[r2SCAN+rVV10] unpassivated germanium (100) in the p(2×2) tilted-dimer structure, F atom (bonded to Ge of the surface; one of 3 alike) of reacted ClF3 (split into Cl (on Ge) and 3 × F (on Ge)), areal coverage of 0.78 per square nanometer (remark: other products may be lower): F–Ge bond length to the surface = 1.75 Å, height above the topmost non-hydrogen atom of the adsorbate-free surface = 1.2 Å